{"compound": "orthorhombic Hf0.5Zr0.5O2(100) slab supported on non-crystalline SiO2", "system": "Zr atom (bonded to 1 H at 2.04 Å and 6 O at 2.05 to 2.28 Å; bonded to the added H; 1.4 Å into the orthorhombic Hf0.5Zr0.5O2 from the interface) at an O vacancy with added 2 H (charge 0; 0.3 Å into the amorphous SiO2 from the interface) in a stack", "method": "PBEsol ΔSCF on HSE06 geometries", "remark": "atoms' shifts narrowly missed their lab check; one small model of the interface; the alloy is an ordered stand-in; atoms move off their sites", "Zr 3d CLS vs. the same atom with the defect absent [eV]": -0.14, "Zr 3d ΔBE, initial-state part (with defect minus without, same atom) [eV]": -0.04, "final-state relaxation contribution to the Zr 3d BE shift vs. the same atom with no defect [eV]": -0.10}